With a dielectric-dependent hybrid + spin-orbit coupling, we obtain for the β-Ga2O3/β-Al0.75Ga1.25O3 heterojunction on β-Al0.75In0.25GaO3(010) (remark: this method failed a lab check: barrier for holes) a barrier height for holes going from β-Ga2O3 to β-Al0.75Ga1.25O3 of -0.017 eV. With a dielectric-dependent hybrid + spin-orbit coupling, we obtain for the Ba0.5Pb0.5TiO3/KNb0.75Sb0.25O3 heterojunction on PbSnO3(001) a barrier height for holes going from Ba0.5Pb0.5TiO3 to KNb0.75Sb0.25O3 of 0.512 eV, a theoretical bandgap of Ba0.5Pb0.5TiO3 of 2.653 eV and a theoretical bandgap of KNb0.75Sb0.25O3 of 3.017 eV. With a dielectric-dependent hybrid + spin-orbit coupling, we obtain for the PbTiO3/KTa0.75Nb0.25O3 heterojunction on SrTiO3(001) a barrier height for holes going from PbTiO3 to KTa0.75Nb0.25O3 of 1.257 eV, a theoretical bandgap of PbTiO3 of 2.410 eV and a theoretical bandgap of KTa0.75Nb0.25O3 of 3.551 eV. Calculations on Ba0.5Sr0.5Hf0.75Sn0.25O3/Ba0.5Sr0.5HfO3 on Ba0.5Sr0.5HfO3(001) with a dielectric-dependent hybrid + spin-orbit coupling yield a barrier height for holes going from Ba0.5Sr0.5Hf0.75Sn0.25O3 to Ba0.5Sr0.5HfO3 of -0.062 eV, a theoretical bandgap of Ba0.5Sr0.5Hf0.75Sn0.25O3 of 6.394 eV and a theoretical bandgap of Ba0.5Sr0.5HfO3 of 6.000 eV. Calculations on the NaTaO3/YScO3 heterojunction on SrTiO3(001) with a dielectric-dependent hybrid + spin-orbit coupling yield a barrier height for holes going from NaTaO3 to YScO3 of -0.290 eV, a theoretical bandgap of NaTaO3 of 4.452 eV and a theoretical bandgap of YScO3 of 6.835 eV. Calculations on the KTaO3/Sr0.5Ca0.5SnO3 heterojunction on Sr0.5Ca0.5SnO3(001) with a dielectric-dependent hybrid + spin-orbit coupling yield a barrier height for holes going from KTaO3 to Sr0.5Ca0.5SnO3 of 0.514 eV, a theoretical bandgap of KTaO3 of 3.747 eV and a theoretical bandgap of Sr0.5Ca0.5SnO3 of 4.622 eV. With a dielectric-dependent hybrid + spin-orbit coupling, we obtain for the KNbO3/PbHfO3 heterojunction on SrHf0.5Ti0.5O3(001) a barrier height for holes going from KNbO3 to PbHfO3 of -0.695 eV, a theoretical bandgap of KNbO3 of 2.889 eV and a theoretical bandgap of PbHfO3 of 3.058 eV. Calculations on the K0.5Ag0.5NbO3/BaTiO3 heterojunction on K0.5Ag0.5NbO3(001) with a dielectric-dependent hybrid + spin-orbit coupling yield a barrier height for holes going from K0.5Ag0.5NbO3 to BaTiO3 of 0.049 eV, a theoretical bandgap of K0.5Ag0.5NbO3 of 2.731 eV and a theoretical bandgap of BaTiO3 of 3.199 eV.